Computed values

Cl-passivated Si(111) slab, one Cl per top Si atom, with 3.5 Cl per square nanometre adsorbed on it, removal of one surface atom as SiCl4(g), 1.15 nm² surface cell
functional: rev-vdW-DF2//r2SCAN+rVV10
remark: not checked against measurements; a rebuilt layer, which a real surface needn't reach; an upper bound
removal energy (at the easiest site found, with any ligands taken from the surface): 1.22 eV

Si0.5Ge0.5(100), with OH on each dimer's Si and H on its Ge, on alternate sides of the row, after replacing 3.3 OH per nm² by Cl, removal of one surface atom as SiCl(g), 1.23 nm² cell
functional: r2SCAN+rVV10
remark: not checked against measurements; an upper bound; one random arrangement of the alloy
removal energy (at the easiest site found, with any ligands taken from the surface): 5.77 eV